Simulation summary

According to HSE06@PBE, a two-dimensional structure of Br1 Ge2 P1 (-1.2% uniaxial strain along the shortest lattice vector) has an electron affinity (EA) of 4.07 eV.